Simulation summary

Compound	Space group	Method	Mean Co NN distance [Å]
Au2Ni3CoMn2N	Fmm2, no. 42	DFT (PBEsol)	1.878